Simulation summary

As measured, PbO (Pbcm) has a formation enthalpy of -218.1 kJ/mol (massicot, 298.15 K).
Task: estimate the r2SCAN+rVV10 result for massicot (PbO).
Answer: formation energy -1.27 eV/atom

Task: estimate the GGA-PBEsol result for tetragonal PtRh4 (space group I4/m).
Answer: lowest optical phonon at the zone centre (negative if imaginary) 157.2 cm⁻¹

Task: estimate the HSE result for tetragonal AuRu2Y3 (space group P4/mmm) (ε_[100] = -1.5%, uniaxial) (remark: without LO-TO splitting).
Answer: highest zone-center phonon 220 cm-1

Q: What does r2SCAN+rVV10 give for orthorhombic Pb3SiGe4 (space group Pmm2) (remark: doubtful: it includes the strain energy of another functional's geometry)?
A: The formation energy is 0.24 eV/atom.

As measured, TeO2 (P41212) has a formation enthalpy of -324.8 kJ/mol.
Q: What does optPBE-vdW give for monoclinic TeO2 (space group C2)?
A: The formation energy is -1.12 eV/atom.

Q: What does r²SCAN give for tetragonal MgSrBa2O (space group P4/mmm)?
A: The volume is 33.4 Å³/atom.

Task: estimate the HSE result for V4GaPb (space group P4/mmm).
Answer: volume 14.9 Å³/atom

Q: What does r²SCAN give for BeHg2Te3 (space group Cmc21)?
A: The volume is 30.4 Å³/atom.

Task: estimate the r²SCAN result for tetragonal Pb3Rh4Y4Si (space group I4mm).
Answer: volume 22.2 Å³/atom

Task: estimate the GGA-PBEsol result for triclinic AuRbSe2O8 (space group P-1).
Answer: shear modulus (Hill average) 5.45 GPa, Young's modulus (Hill average) 14.29 GPa, highest zone-centre vibration of the computed cell 942.9 cm⁻¹, Poisson's ratio (Hill average) 0.310, longitudinal speed of sound in a polycrystal 2.050 km/s and transverse speed of sound in a polycrystal 1.075 km/s

Q: What does r2SCAN+SOC give for cubic Ru6Hf2B (space group Fm-3m)?
A: The density of states within about 0.2 eV of the Fermi level is 1.125 states/eV per atom.

Q: What does r²SCAN give for trigonal NbZr2C2N (space group P-3m1)?
A: The resistivity times mean free path, ρλ (along c) is 27.08 10⁻¹⁶ Ω m².

Q: What does DFT-LDA give for rhombohedral Al4Ba3O9 (space group R-3m) (remark: doubtful: it includes the strain energy of another functional's geometry)?
A: The formation energy is -3.17 eV/atom.

Task: estimate the PET-OMat-S (machine-learned potential) result for orthorhombic Co4IrNi3 (space group C222).
Answer: volume 11.4 Å³/atom

Q: What does r²SCAN give for Pb3CdTe4 (space group Pmmm)?
A: The lowest optical phonon at the zone centre (negative if imaginary) is -42.78 cm⁻¹.

Q: What does r²SCAN give for orthorhombic TaInO4 (space group Cmmm) (ε_[100] = +1%, uniaxial)?
A: The lowest optical phonon at the zone centre (negative if imaginary) is 50.11 cm⁻¹, the mean lattice thermal conductivity at 300 K is 16.12 W/(m K) and the mean lattice thermal conductivity at 300 K with a single isotope of each element is 16.14 W/(m K).

Task: estimate the GGA-PBEsol result for Zr2VRh (space group P4/mmm) (on the lattice of Ta2VRh) (remark: without LO-TO splitting).
Answer: highest zone-center phonon 268 cm-1

Task: estimate the r2SCAN+SOC result for tetragonal ordered W0.75Mo0.25 (space group P4/nmm) (remark: doubtful).
Answer: density of states within about 0.2 eV of the Fermi level 0.404 states/eV per atom

Task: estimate the SG4 result for tetragonal Al2GeS (space group I-42d).
Answer: formation energy -0.32 eV/atom

Q: What does DFT-LDA give for monoclinic P2S3 (space group P2_1/c)?
A: The theoretical band gap is 1.74 eV.

Task: estimate the GGA-PBEsol result for rhombohedral Ta6CSb (space group R-3).
Answer: lowest optical phonon at the zone centre (negative if imaginary) 70.63 cm⁻¹

Q: What does r²SCAN give for Sn2GeSi5 (space group P-42m) (+4.5% uniaxial strain along [110], other dimensions held) (remark: doubtful: the gap is so narrow that the bands may be crossed or inverted)?
A: The theoretical band gap is 0.03 eV.

Q: What does GGA-PBEsol give for triclinic AlInMgSe3S (space group P1)?
A: The shear modulus (Hill average) is 16.08 GPa, the Young's modulus (Hill average) is 41.38 GPa, the highest zone-centre vibration of the computed cell is 416.0 cm⁻¹, the energy of mixing from MgInAlSe4 and MgInAlS4 in the I-4 structure is 2.080 meV/atom, the Poisson's ratio (Hill average) is 0.287 and the longitudinal speed of sound in a polycrystal is 3.675 km/s.

Q: What does GGA-PBEsol give for tetragonal AgFeO4 (space group I-4) (using the RuAgO4 cell parameters)?
A: The mean distance to the nearest neighbour is 1.716 Å.